{"compound": "ReO3-type AlF3", "method": "DFT-LDA", "remark": "doubtful; without LO-TO splitting", "maximum zone-center phonon frequency (no LO-TO splitting) [cm⁻¹]": 675}
{"compound": "LaH2F", "space_group": "P6/mmm", "method": "DFT (r2SCAN)", "remark": "without LO-TO splitting", "maximum zone-center phonon frequency (no LO-TO splitting) [cm⁻¹]": 1130}
{"compound": "AgIn", "space_group": "P-6m2", "system": "+2.25% uniaxial strain along [11-20]", "method": "DFT (r2SCAN)", "remark": "without LO-TO splitting", "maximum zone-center phonon frequency (no LO-TO splitting) [cm⁻¹]": 148}
{"compound": "ZrGeTe", "space_group": "P4/nmm", "method": "DFT (r2SCAN)", "remark": "without LO-TO splitting", "maximum zone-center phonon frequency (no LO-TO splitting) [cm⁻¹]": 241}